Computed values

compound & symmetry & method & result \\
\hline
delta-YH2 & Fm-3m & GGA-PBEsol & electrical resistivity of a square nanowire 8 nm wide at 300 K 23.2 uOhm cm; weight resistivity due to phonon scattering (T = 300 K) 55.1 μΩ cm g/cm³ \\
ZrNbGe2Sb2 & P4mm & GGA-PBEsol & electrical resistivity of a square nanowire 8 nm wide at 300 K 46.3 uOhm cm \\